DFT results

r²SCAN+D3(BJ) gives SnTiZr₂S₆Se₂ [No. 8] (remark: doubtful: the cell and its end members may not have kept one structure) an energy of mixing from ZrTiS3Se and ZrSnS3Se in the P3m1 structure of 25.60 meV/atom.